With r2SCAN, we obtain for interstitial H at the coincidence interface of Al3Sc(111) with Ru(0001) (one solute atom per 0.87 nm², matched at 3:13 surface cells, rotated by 16.1°, Ru strained by 2.7% and 2.7%) (remark: this method missed its lab check; an idealized interface, with no sites tried inside the Ru; the conductor would break within itself first) a Rice-Wang change in the work of separation per solute atom (negative if embrittling) (solute on the Al3Sc fracture surface) of -0.60 eV and a change in the work of separation per area (solute on the Al3Sc fracture surface) of -0.11 J/m².
With transition-state theory on r2SCAN+rVV10, we obtain for the reaction HfI4 → HfI3* + I* at a full inhibitor layer of butanethiol (bound by BuSH → C4H9S* + ½ H2; 6.1 per nm²), less one molecule per cell, on clean (111) surface of copper (supercell area 1.48 nm², p_gas = 10 Pa) (remark: not checked against measurements; from a constrained structure, not a true saddle; includes a rearrangement of the surface; the inhibitors move aside, over an unknown barrier; the top may be a constrained point on the way into the layer; with estimated vibrations) a log10 of the prefactor of the reaction from the adsorbed state in s⁻¹ (250 °C) of 12.1 and a log10 of the rate constant of the reaction from the adsorbed state in s⁻¹ (250 °C) of 2.0.
With LAK + Boltzmann transport with a constant mean free path, we obtain for Rh2As in Fm-3m (r2SCAN structure) (remark: the same calculation in r2SCAN missed its lab check) an ordinary weak-field Hall coefficient at 295 K (negative if electron-like) of 2.76 ×10⁻¹⁰ m³/C.
With r2SCAN, we obtain for an O atom (bonded to 1 In, 1 Ga and 2 Zn; 3.25 Å from the defect) at interstitial H (charge -1; as H on metal; nearest metals In at 1.9 Å, In at 1.9 Å, Zn at 2.9 Å, Ga at 3.1 Å and Zn at 3.7 Å) in amorphous InGaZnO4 (cooled at 270 K/ps) (remark: not checked against measurements; a learned potential made the glass; usually not the lowest form at this charge; without the cell's charged background, about 0.2 eV higher per unit of positive charge; with the core hole its sign may differ) an initial-state O 1s binding-energy shift (relative to its element's mean in the defect-free film) of 0.11 eV and an initial-state O 1s binding-energy shift (relative to the same atom without the defect) of 0.20 eV.
With LDA, we obtain for anatase-type TiO2 containing 1 oxygen vacancy and 2 Ti-site Al for every 8 formula units (lowest arrangement found, (001) film at 0% biaxial strain, space group P-1, the ideal anatase cell's axes a ≤ b) (remark: the same calculation in r2SCAN+rVV10 missed its lab check; the anatase cell is partly reconstructed; its symmetry isn't settled; r2SCAN+rVV10 missed a lab check of how strain shifts anatase's soft mode) a soft-mode frequency along a of 17 cm-1, a soft-mode frequency along b of 127 cm-1, a soft-mode frequency along c of 91 cm-1, a soft-mode share of the ionic permittivity along a of 0.11, a soft-mode share of the ionic permittivity along b of 0.12 and a soft-mode share of the ionic permittivity along c of 0.12.
Calculations on the reaction O-Hf(C5H5)(NMe2)2* → O-HfH(C5H5)(NMe2)* + MeN=CH2 (β-hydride elimination; following O-H* + HfCp(NMe2)3 → O-Hf(C5H5)(NMe2)2* + HNMe2; the grafted Hf is bonded to one O of the surface) on alpha-cristobalite SiO2 (101) surface, single silanol coverage 4.9 /nm² (1.63 nm² simulation cell) with HSE06-D3(BJ)//r2SCAN+rVV10 (remark: not checked against measurements) yield a reaction energy (to the separated products) of 2.37 eV, a reaction energy (to the separated products, at the best site found) of 2.33 eV, a reaction energy (to the adsorbed products, before desorption) of 1.65 eV and a desorption energy of the gaseous product of 0.73 eV.
Calculations on a nitrogen-on-oxygen substitution (N_O) in zinc(II) oxide (ZnO) (net spin moment: 1 μB for charge 0, 0 μB for charge -1) with HSE06 + one-dimensional multiphonon theory (remark: this level is far from its measurements; such values missed their lab check badly, and real capture can be far faster) yield a direct multiphonon capture cross-section at 300 K (electron capture at charge 0) of 9.8e-18 cm², a direct multiphonon capture cross-section at 150 K (electron capture at charge 0) of 8.4e-18 cm², a direct multiphonon capture cross-section at 450 K (electron capture at charge 0) of 1.1e-17 cm², a direct multiphonon capture coefficient at 300 K (electron capture at charge 0) of 2.3e-10 cm³/s and an activation energy of the capture cross-section near 300 K (electron capture at charge 0) of 0.01 eV.
Calculations on the etch step *Au + *Br → AuBr(g) (the Au is an adatom, and takes Br from the terrace) on Au(111) + 0.9 Br nm⁻² (terrace) (in-plane supercell area: 1.16 nm2) with r2SCAN+rVV10 (remark: another form of the site takes a further ligand with no barrier) yield a zero-point correction to the reaction energy (to the separated products) of -0.02 eV.
Calculations on an yttrium-on-aluminum substitution (Y_Al) in sapphire (aluminum oxide) (charge +1, spin 1/2, about C1 symmetry, nucleus: Al with 6 O at 1.84 to 1.98 Å, 1.88 Å from the atom with the most spin) with r2SCAN on HSE06 geometries (remark: the isotropic part lacks core polarization) yield an isotropic ²⁷Al hyperfine coupling a of -15.5 MHz and an axial ²⁷Al hyperfine coupling b (A∥ = a + 2b) of 0.62 MHz.
Calculations on Cu adatom at a close-packed Mo(110) step with transition-state theory on RPBE with r2SCAN+rVV10's prefactor (remark: the same calculation in r2SCAN+rVV10 missed its lab check on barriers) yield a rate per path of hopping on the terrace (25 °C) of 4.2e+08 s⁻¹, a rate per path of hopping on the terrace (100 °C) of 2e+09 s⁻¹, a rate per path of hopping on the terrace (250 °C) of 1.2e+10 s⁻¹ and a rate per path of hopping on the terrace (400 °C) of 3.2e+10 s⁻¹.
Calculations on the gas-phase reaction Pd(acac)2 + HF → PdF(acac) + Hacac (acac: acetylacetonato) with CCSD(T)//PBE0-D3(BJ) (remark: not checked against measurements; the saddle lies below the separated products; the barrier from the reactants' complex may be much higher) yield an activation enthalpy at 298 K (one step, from separated reactants) of 74.3 kJ/mol.
Calculations on 4-atom In cluster on H-covered Si(100)-(2×1), each dimer atom bearing one H (without surface reaction) with rev-vdW-DF2 (remark: the same calculation in r2SCAN+rVV10 missed its lab check; rests on an intact structure that is metastable against reacting with the surface; the flat form isn't level) yield an energy of the heaped or upright form less the flat-lying form of 0.19 eV.
With r2SCAN+rVV10, we obtain for C2H4 on clean RuAl(110) (undissociated, 1.00 molecules/nm²) a shortest bond from adsorbate C to surface Ru of 2.15 Å, a shortest bond from adsorbate H to surface Ru of 1.97 Å, a largest change in C-C bond length on adsorption of 0.118 Å and a largest change in C-H bond length on adsorption of 0.061 Å.
Calculations on the gas-phase dissociation Ga(O)H → GaO + H with B2GP-PLYP-D3(BJ)//ωB97X-D3(BJ) (remark: not checked against measurements) yield a bond dissociation energy at 0 K of 3.17 eV.
Calculations on gaseous InBrI⁺ (cation of: bromoiodoindium) with ωB97M-V//ωB97X-D3(BJ) yield a ground-state spin multiplicity of 1.
Calculations on an O atom (bonded to 2 In and 1 Ga; 2.99 Å from the defect) at an O vacancy holding two H (charge +2; as one H on metal and a hydroxyl; the missing O was bonded to 1 In and 2 Ga; nearest metals Ga at 1.8 Å, Ga at 1.9 Å, In at 2.4 Å, Ga at 3.4 Å and In at 3.8 Å) in amorphous oxide of In and Ga in the atomic ratio 1:1 with HSE06 on r2SCAN geometries (remark: such values missed their lab check; a learned potential made the glass) yield a quadrupole coupling C_Q of ¹⁷O of 5.87 MHz.